Simulation summary

Within r²SCAN, the Ti-Pd-Al compound TiPd3Al [Cmcm] is found to have a reflectance (450 nm) of 46 %, a reflectance (550 nm) of 47 %, a reflectance (633 nm) of 52 % and a reflectance (650 nm) of 52 %.
ordered Hf0.5Zr0.5In [Cmmm] was studied in r²SCAN, where its reflectance (450 nm) equals 45 %, its reflectance (550 nm) equals 46 %, its reflectance (633 nm) equals 48 % and its reflectance (650 nm) equals 48 %.
Within r²SCAN, the zirconium copper germanide Zr2CuGe2 [C2/m] is found to have a reflectance (450 nm) of 46 %, a reflectance (550 nm) of 50 %, a reflectance (633 nm) of 50 % and a reflectance (650 nm) of 49 %.
Ba2Au7As [P-4m2] was studied in r²SCAN, where its reflectance (450 nm) equals 53 %, its reflectance (550 nm) equals 55 %, its reflectance (633 nm) equals 57 % and its reflectance (650 nm) equals 57 %.
Within r2SCAN+rVV10, InAlSe2 [I4/mcm] is found to have a reflectance (450 nm) of 30 %, a reflectance (550 nm) of 28 %, a reflectance (633 nm) of 27 % and a reflectance (650 nm) of 27 %.
the strontium silver germanide SrAg5Ge2 [Immm] was studied in r²SCAN, where its reflectance (450 nm) equals 42 %, its reflectance (550 nm) equals 52 %, its reflectance (633 nm) equals 58 % and its reflectance (650 nm) equals 58 %.
RhGe4P4 [P1] was studied in r²SCAN, where its reflectance (450 nm) equals 45 %, its reflectance (550 nm) equals 43 %, its reflectance (633 nm) equals 36 % and its reflectance (650 nm) equals 34 %.
TbPdGa [Pnma] was studied in r²SCAN, where its reflectance (450 nm) equals 42 %, its reflectance (550 nm) equals 51 %, its reflectance (633 nm) equals 60 % and its reflectance (650 nm) equals 61 %.
Within r²SCAN, Ba2Au4GeSi3 [P-4m2] is found to have a reflectance (450 nm) of 44 %, a reflectance (550 nm) of 50 %, a reflectance (633 nm) of 54 % and a reflectance (650 nm) of 56 %.
Hf2RhGe2 [P4/mbm] was studied in r²SCAN, where its reflectance (450 nm) equals 50 %, its reflectance (550 nm) equals 47 %, its reflectance (633 nm) equals 49 % and its reflectance (650 nm) equals 50 %.
La2AuIn2 [C2/m] was studied in r²SCAN, where its reflectance (450 nm) equals 46 %, its reflectance (550 nm) equals 53 %, its reflectance (633 nm) equals 53 % and its reflectance (650 nm) equals 53 %.
ZrTaCu2Ge4 [P4mm] was studied in r²SCAN, where its reflectance (450 nm) equals 51 %, its reflectance (550 nm) equals 56 %, its reflectance (633 nm) equals 58 % and its reflectance (650 nm) equals 59 %.
Within r²SCAN, the Ba-Ag-Au-Sn compound BaAgAu2Sn [I-4m2] is found to have a reflectance (450 nm) of 49 %, a reflectance (550 nm) of 63 %, a reflectance (633 nm) of 64 % and a reflectance (650 nm) of 63 %.
Within r²SCAN, the Ca-Y-Cu compound CaY2Cu6 [P6/mmm] is found to have a reflectance (450 nm) of 47 %, a reflectance (550 nm) of 60 %, a reflectance (633 nm) of 73 % and a reflectance (650 nm) of 73 %.
the Hf-Mo-Ir compound Hf2MoIr [P4/mmm] was studied in r²SCAN, where its reflectance (450 nm) equals 47 %, its reflectance (550 nm) equals 51 %, its reflectance (633 nm) equals 57 % and its reflectance (650 nm) equals 59 %.
the rhodium niobium telluride RhNb3Te6 [P6322] was studied in r²SCAN, where its reflectance (450 nm) equals 44 %, its reflectance (550 nm) equals 40 %, its reflectance (633 nm) equals 41 % and its reflectance (650 nm) equals 42 %.
the strontium rhodium phosphide Sr2RhP [R3m] was studied in r2SCAN+rVV10, where its reflectance (450 nm) equals 42 %, its reflectance (550 nm) equals 43 %, its reflectance (633 nm) equals 54 % and its reflectance (650 nm) equals 58 %.
Within r²SCAN, the Ni-Rh-Al compound NiRh2Al3 [P4/mmm] is found to have a reflectance (450 nm) of 41 %, a reflectance (550 nm) of 45 %, a reflectance (633 nm) of 50 % and a reflectance (650 nm) of 51 %.
Hf2Rh5Ge [Pbam] was studied in r²SCAN, where its reflectance (450 nm) equals 53 %, its reflectance (550 nm) equals 54 %, its reflectance (633 nm) equals 53 % and its reflectance (650 nm) equals 53 %.
ScIr5Al4 [P4/mmm] was studied in r²SCAN, where its reflectance (450 nm) equals 40 %, its reflectance (550 nm) equals 42 %, its reflectance (633 nm) equals 47 % and its reflectance (650 nm) equals 49 %.
the Nb-Ni-Ir compound NbNi2Ir [Pmmn] was studied in r²SCAN, where its reflectance (450 nm) equals 63 %, its reflectance (550 nm) equals 59 %, its reflectance (633 nm) equals 59 % and its reflectance (650 nm) equals 60 %.
the Sc-Pt-Zn compound Sc2Pt2Zn15 [R-3m] was studied in r²SCAN, where its reflectance (450 nm) equals 49 %, its reflectance (550 nm) equals 56 %, its reflectance (633 nm) equals 60 % and its reflectance (650 nm) equals 62 %.
the Y-Mg-Rh compound YMg5Rh [Cmcm] was studied in r²SCAN, where its reflectance (450 nm) equals 64 %, its reflectance (550 nm) equals 64 %, its reflectance (633 nm) equals 68 % and its reflectance (650 nm) equals 68 %.
the Mg-Au-In compound MgAu4In [Cmmm] was studied in r²SCAN, where its reflectance (450 nm) equals 63 %, its reflectance (550 nm) equals 71 %, its reflectance (633 nm) equals 81 % and its reflectance (650 nm) equals 82 %.